| compound | space group | case | theory | result | expt. |
|---|---|---|---|---|---|
| tetragonal Ba8O24Ti7Zr | I4mm | - | r²SCAN | ρ 6.01 g/cc; energy relative to competing phases 5 meV atom⁻¹; cohesive energy Ec 6.50 eV per atom | - |
| orthorhombic HfRh2Zr | Cmcm | - | r²SCAN, quasi-harmonic to first order | direction-averaged linear expansion coefficient αL(300 K) computed with the r2SCAN functional 7.4 ppm/K; linear thermal expansivity α averaged from 300 K to 1000 K using the r2SCAN meta-GGA 7.6 ppm/K; average Grüneisen parameter at 300 K (r2SCAN) 1.76; isochoric temperature derivative of pressure at 300 K from r2SCAN 3.97 MPa/K | - |
| orthorhombic cesium dicyanamide (CsC2N3) | Pbcm | - | HSE06 | calculated band gap 5.55 eV | - |
| tetragonal O6ReSb | P4/mmm | - | r²SCAN | E_f -1.46 eV per atom | - |
| orthorhombic BiLa3Se6 | Pnnm | neutral vacant selenium site (Va_{Se}), Se-rich conditions | r²SCAN+rVV10 | ΔEf 2.57 eV | - |
| rhombohedral AuInO2 | R-3m | - | r²SCAN | cell volume per atom 14.8 Å³/atom | - |
| orthorhombic Ga2PdTm (131) | Cmcm | - | r²SCAN | work function 4.09 eV | - |
| Ge2As2Se5 | P-3m1 | Mg on As's site | the study of a defect (r²SCAN+rVV10, against HSE06's band edges) | defect formation energy for a midgap Fermi level, minimized over the allowed atomic chemical potentials -0.43 eV; defect formation energy at mid-gap on the lowest-energy site under the most favorable growth conditions -0.43 eV | - |
| Ca2Nb8O11 | I4/mmm | - | r²SCAN | E_f -2.46 eV per atom | - |
| tetragonal BeSb2Si (114) | I-42d | - | r²SCAN+rVV10 | surface energy per unit area 0.97 J/m^2 | - |
| monoclinic C4NbZr3 | C2/m | - | GGA-PBEsol | rigidity modulus 189 GPa; Young's modulus 455 GPa | - |
| orthorhombic Ge2Rh4Y | Pnma | - | r²SCAN | cell volume per atom 15.5 Å³/atom | - |
| Pd2Te | Pnma | (110) surface | r²SCAN | surface energy per unit area 0.49 J/m^2 | - |
| rhombohedral HfI6Li2 (11-29) | R-3 | - | r²SCAN+D4 | surface energy per unit area 0.15 J/m^2 | - |
| 1T-platinum disulfide | P-3m1 | - | HSE06 | calculated band gap 1.80 eV | band gap 0.95 eV |
| cubic BiRhTe | P213 | - | r²SCANh | calculated direct band gap 0.80 eV; bandgap calculated with spin–orbit coupling (SOC) 0.45 eV; ρ 10.43 g/cc; energy relative to competing phases -88 meV atom⁻¹ | BiRhTe (pyrite type): density 10.61 g/cm³ (298 K, X-ray density) |